compound & space group & functional & remark & energy of mixing from ScYAsSb and ScYAsBi in the R3m structure [meV/atom] \\
\hline
Sc2Y2As2BiSb & Pm & r²SCAN+SOC & doubtful: it includes the strain energy of another functional's geometry & 0.782 \\
As4 Bi3 Sb1 Sc4 Y4 & R3m, no. 160 & r²SCAN+SOC & doubtful: it includes the strain energy of another functional's geometry & 0.603 \\